Calculated properties

* abstraction reaction SnCl4 + SiCl3 → SnCl3 + SiCl4 in the gas phase: transition-state theory with Eckart tunneling on PW6B95-D3(BJ)//ωB97X-D3(BJ) log10 of the high-pressure-limit rate constant (cm³ molecule⁻¹ s⁻¹) at 100 °C -13.5, log10 of the high-pressure-limit rate constant (cm³ molecule⁻¹ s⁻¹) at 200 °C -13.6, log10 of the high-pressure-limit rate constant (cm³ molecule⁻¹ s⁻¹) at 300 °C -13.6, log10 of the high-pressure-limit rate constant (cm³ molecule⁻¹ s⁻¹) at 400 °C -13.6
* α-cristobalite SiO2(101) with 4.9 single silanols per nm², band of the O-H stretch of weakly hydrogen-bonded OH bonded to Si (the lower in wavenumber of 2 such; 3 modes per cell) at the reacting site before the step O-H* + Hf(OiPr)4 → O-Hf(OiPr)3* + iPrOH, 1.6 nm² cell: rev-vdW-DF2 average interatomic distance in the bonds that stretch 0.981 angstrom
* p(2×2) asymmetric-dimer model of clean Ge(100), one impact of a neutral 50 eV Ar atom, perpendicular incidence, nominal impact point 0.1 Å from the topmost Ge, incidence axis 0.10 Å from Ge in the top layer and 1.87 Å from Ge 1.6 Å below that layer, Ts = 0 K: r²SCAN molecular dynamics (remark: one trajectory, not a mean) r_min(projectile–Ge) over the trajectory 1.31 angstrom, largest kinetic energy acquired by a recoiling Ge atom of the target 42.53 eV
* NHNH* → NHN* + H* on Rh(100): harmonic transition-state theory on optB88-vdW//rev-vdW-DF2 (remark: the same calculation in rev-vdW-DF2 missed its lab check on barriers) 200 °C forward rate constant, log10(k/s⁻¹) 2.6, 300 °C forward rate constant, log10(k/s⁻¹) 4.5, 400 °C forward rate constant, log10(k/s⁻¹) 5.9, 300 °C reverse rate constant per site at unit coverages, log10(k/s⁻¹) 3.8, log10 of the reactive uptake coefficient per gas-surface collision at T = 300 °C 0.0